DFT results

We ran HSE06 on Sn on As's site in Al4Sb3As (P-43m) (an ordered alloy) and found that its nearest-neighbour distance dNN of Sn (neighbour: Al), charge 0 is 2.64 Å and its magnitude of the Sn displacement from its lattice site for defect charge 0 is 0.08 Å.